| Crystal | Space group | System | Method | Remark | ⁷⁵As isotropic hyperfine coupling constant a_iso [MHz] | Axial hyperfine interaction parameter b for ⁷⁵As (where A∥ = a + 2b) [MHz] |
|---|---|---|---|---|---|---|
| zinc-blende GaAs | F-43m | P on Ga's site, charge +1, spin 1/2, about C3v symmetry, nucleus: As with 1 P at 2.46 Å and 3 Ga at 2.48 to 2.49 Å, with the most spin, mean of 3 alike | PBEsol on HSE06 geometries | the isotropic part lacks core polarization; in a test radical the isotropic part was over 25% off the all-electron value | 213 | 41.7 |